According to MACE-MPA-0 (machine-learned potential), TaZrHfO6 [P-3m1] (P-3m1 ordered phase, 33% dissimilar pairs) has an arithmetic mean of the Voigt and Reuss shear moduli of 89.76 GPa, an E_Hill of 241.7 GPa, a maximum phonon frequency at Γ (simulation cell) of 569.5 cm^-1 and a ΔE vs. P3m1 order of 4.829 meV per atom.
According to PBEsol, SnTi2 [P6_3/mmc] (pressure: 10 GPa) has a volume change of -6.591 %.
At the PBE level, MnS2 [Fd-3m] (no spin) (remark: doubtful: it includes the strain energy of another functional's geometry) shows an energy difference ΔE with respect to the ferromagnetically initialised state of 896.8 meV per Mn atom.
According to revPBE, AlGaNP [Pmm2] (remark: doubtful: it includes the strain energy of another functional's geometry) has an E_form of -0.47 eV per atom.